First-principles data

DFT (PBEsol) run on dicalcium cuprate(0 1 0) (Immm), 7.6 Å film finished: valence band maximum below the vacuum level = 4.1 eV
HSE06 hybrid DFT run on carbon, As at a substitutional site in a sheet, 1 in 32 (remark: doubtful) finished: valence band maximum below the vacuum level = 4.8 eV
optB86b-vdW run on BiSbSeTe2 (R3m), isolated sheet, 1 layer (remark: doubtful) finished: valence band maximum below the vacuum level = 5.2 eV
DFT (PBEsol) run on Pt2SeS3, sheet (remark: doubtful) finished: valence band maximum below the vacuum level = 6.3 eV